First-principles data

crystal & symmetry & case & measured & functional & result \\
\hline
wurtzite MgO & P6$_3$mc & (11-20) slab, 6.6 Å film & MgO (phase not stated): surface energy = 1.2 J/m² (single crystal, 77 K, approximate mean effective surface energy to initiate cleavage, pre-cracked and tested at -196 C, double-cantilever beam cleavage) & MACE-MPA-0+D3(BJ) (machine-learned potential) & surface energy σ 1.72 J/m2 \\
AgCu$_2$Sn & Amm2 & As atom occupying a Sn lattice site (site 2 of 2), 25% As & - & PBE+D2 & DOS within ~0.4 eV of E$_F$ 0.275 states/eV per atom \\